1. Ac4Be3O9 (P212121): DFT-r2SCAN net magnetic moment μ 0.00 μ_B/atom
2. Mo3HSF23 (I4mm): optB86b-vdW net magnetic moment μ 0.00 μ_B/atom